According to DFT (r2SCAN), monoclinic lithium metaniobate (C2/m) (at 12 GPa) (remark: doubtful: it includes the strain energy of another functional's geometry) has a ΔH relative to R$\bar{3}$c of 94.04 meV per atom.